With scalar-relativistic r²SCAN, we obtain for an isolated neutral K–Ba atom pair (lowest unrestricted SCF solution located) a number of spin-up minus spin-down electrons with the atoms 1.4 Å apart of 3, a number of spin-up minus spin-down electrons with the atoms 1.5 Å apart of 1, a number of spin-up minus spin-down electrons with the atoms 1.6 Å apart of 1, a number of spin-up minus spin-down electrons with the atoms 1.8 Å apart of 1, a number of spin-up minus spin-down electrons with the atoms 2 Å apart of 1 and a number of spin-up minus spin-down electrons with the atoms 3.75 Å apart of 1.
With scalar-relativistic r²SCAN, we obtain for an isolated neutral Fe–Rh atom pair (lowest unrestricted SCF solution located) a number of spin-up minus spin-down electrons with the atoms 2 Å apart of 5.
With scalar-relativistic r²SCAN, we obtain for an isolated neutral C–Ru atom pair (lowest unrestricted SCF solution located) a number of spin-up minus spin-down electrons with the atoms 1 Å apart of 0.00, a number of spin-up minus spin-down electrons with the atoms 1.1 Å apart of 0.00, a number of spin-up minus spin-down electrons with the atoms 1.2 Å apart of 0.00, a number of spin-up minus spin-down electrons with the atoms 1.3 Å apart of 0.00 and a number of spin-up minus spin-down electrons with the atoms 1.4 Å apart of 0.00.
Calculations on an isolated neutral Mg–Cu atom pair (lowest unrestricted SCF solution located) with scalar-relativistic r²SCAN (remark: spin-contaminated, so the true ground state's may differ) yield a number of spin-up minus spin-down electrons with the atoms 0.9 Å apart of 1 and a number of spin-up minus spin-down electrons with the atoms 1 Å apart of 1.
Calculations on an isolated neutral Be–Al atom pair (lowest unrestricted SCF solution located) with scalar-relativistic PBE0 (remark: unlike r2SCAN's) yield a number of spin-up minus spin-down electrons with the atoms 0.8 Å apart of 1 and a number of spin-up minus spin-down electrons with the atoms 0.9 Å apart of 1.
With scalar-relativistic r²SCAN, we obtain for an isolated neutral Sc–Fe atom pair (lowest unrestricted SCF solution located) a number of spin-up minus spin-down electrons with the atoms 0.6 Å apart of 1, a number of spin-up minus spin-down electrons with the atoms 0.7 Å apart of 1, a number of spin-up minus spin-down electrons with the atoms 0.8 Å apart of 1, a number of spin-up minus spin-down electrons with the atoms 0.9 Å apart of 1, a number of spin-up minus spin-down electrons with the atoms 1 Å apart of 1 and a number of spin-up minus spin-down electrons with the atoms 1.1 Å apart of 1.
Calculations on an isolated pair of neutral Ba and Pb atoms (lowest electronic state found, spin-unrestricted) with scalar-relativistic PBE0 (remark: unlike r2SCAN's) yield a number of spin-up minus spin-down electrons with the atoms 0.7 Å apart of 4.
Calculations on an isolated neutral La–W atom pair (lowest unrestricted SCF solution located) with scalar-relativistic ωB97M-V (remark: unlike r2SCAN's) yield a number of spin-up minus spin-down electrons with the atoms 1.8 Å apart of 3 and a number of spin-up minus spin-down electrons with the atoms 2 Å apart of 3.
Calculations on an isolated neutral Fe–Ge atom pair (lowest unrestricted SCF solution located) with scalar-relativistic ωB97M-V (remark: unlike r2SCAN's) yield a number of spin-up minus spin-down electrons with the atoms 1.2 Å apart of 0.00.
Calculations on an isolated neutral Al–Nb atom pair (lowest unrestricted SCF solution located) with scalar-relativistic r²SCAN yield a number of spin-up minus spin-down electrons with the atoms 0.5 Å apart of 2, a number of spin-up minus spin-down electrons with the atoms 0.6 Å apart of 2, a number of spin-up minus spin-down electrons with the atoms 0.7 Å apart of 2, a number of spin-up minus spin-down electrons with the atoms 0.8 Å apart of 2, a number of spin-up minus spin-down electrons with the atoms 0.9 Å apart of 2 and a number of spin-up minus spin-down electrons with the atoms 1 Å apart of 2.
Calculations on an isolated neutral Ca–Cr atom pair (lowest unrestricted SCF solution located) with scalar-relativistic Hartree-Fock (remark: unlike r2SCAN's) yield a number of spin-up minus spin-down electrons with the atoms 1.1 Å apart of 2, a number of spin-up minus spin-down electrons with the atoms 1.2 Å apart of 4, a number of spin-up minus spin-down electrons with the atoms 1.3 Å apart of 4, a number of spin-up minus spin-down electrons with the atoms 1.4 Å apart of 4, a number of spin-up minus spin-down electrons with the atoms 1.5 Å apart of 6 and a number of spin-up minus spin-down electrons with the atoms 1.6 Å apart of 6.
Calculations on an isolated pair of neutral Cs and Os atoms (lowest electronic state found, spin-unrestricted) with scalar-relativistic r²SCAN yield a number of spin-up minus spin-down electrons with the atoms 0.9 Å apart of 1, a number of spin-up minus spin-down electrons with the atoms 1 Å apart of 1, a number of spin-up minus spin-down electrons with the atoms 1.1 Å apart of 1, a number of spin-up minus spin-down electrons with the atoms 1.2 Å apart of 1, a number of spin-up minus spin-down electrons with the atoms 1.3 Å apart of 1 and a number of spin-up minus spin-down electrons with the atoms 1.4 Å apart of 1.